Calculated properties

formula & space group & case & functional & calculated band gap [eV] \\
\hline
LaGa2Si2 & P-3m1 & (10-11) surface, 13.0 Å film & rev-vdW-DF2 & 0.00 \\
Ru$_2$Ta$_3$W & - & (101)-cut slab, ≈9-Å-thick layer, film plane {310} in the underlying cubic frame, outermost Ru exchanged for Pt & HSE06 hybrid DFT & 0.00 \\
ordered BaS$_{0.25}$Se$_{0.75}$(11$\bar{2}$0) surface & R$\bar{3}$m & 6.9 Å thick & DFT-LDA & 1.04 \\
CaPt3Si & I4mm & - & HSE06 hybrid DFT & 0.00 \\
WPt3Ni & C2/c & (110) surface, 8.4 Å film & HISS & 0.00 \\
AcLaTl2Se4 & P2/m & - & rSCAN & 2.09 \\
Zn2PAt & I-42d & - & HSE12 & 2.38 \\
SrMgPd & - & (100) film, about 8 Å thick, with Ni for the outermost Pd & HISS & 0.00 \\
O$_8$SnTiZr$_2$ & C222 & - & HSE12 & 5.47 \\
Ba$_2$HfSe$_4$ & P2$_1$/m & - & DFT-LDA & 2.00 \\
Ca$_3$Ge$_2$In$_3$Rh & - & (10$\bar{1}$0)-cut slab, approximately 13 Å thick, indexed in the unit cell of the ordered structure & HSE06 hybrid DFT & 0.00 \\
Ca$_2$SnTe$_3$(11$\bar{2}$0) surface & P$\bar{3}$m1 & 6.7 Å thick & HSE06 hybrid DFT & 0.59 \\
GeSSc$_2$(10$\bar{1}$0) surface & R$\bar{3}$m & 4.3 Å thick & HISS+SOC & 0.00 \\
La3Ag2Zn & - & (110) film, about 11 Å thick ({110} on the underlying cubic axes), with Y for the outermost La & HSE06 hybrid DFT & 0.00 \\
C$_2$Hf$_2$N$_3$Nb$_3$(100) surface & C2/m & 9.2 Å thick & r2SCAN+SOC & 0.00 \\
In$_3$Pd$_7$ & C2/m & - & HSE06 hybrid DFT & 0.00 \\
K2NiF4-type dicalcium silicate(001) surface & - & 5.8 Å thick & HSE06 hybrid DFT & 4.04 \\
CoCu$_3$Ni & - & (11$\bar{2}$0)-cut slab, about 7 Å thick, with ruthenium in place of the outermost cobalt & BLYP & 0.00 \\
dicopper tin trisulfide (Cu$_2$SnS$_3$) & Cmc2$_1$ & (100) slab, 11.4 Å thick & GGA-PBEsol & 0.26 \\
ordered Sn$_{0.6}$Ge$_{0.4}$ & R3m & - & HSE06 hybrid DFT & 0.00 \\
LiNbOsSn & F-43m & (110) surface, 13.4 Å film & HSE06 hybrid DFT & 0.00 \\
spinel cadmium indate & Fd$\bar{3}$m & - & sX-LDA & 2.36 \\
Ba2PdAu6Si & R-3m & (11-20) surface, 9.9 Å film & GGA-PBEsol & 0.00 \\
PtSc$_2$Sn(010) surface & P2$_1$/m & 4.4 Å thick & HSE06 hybrid DFT & 0.20 \\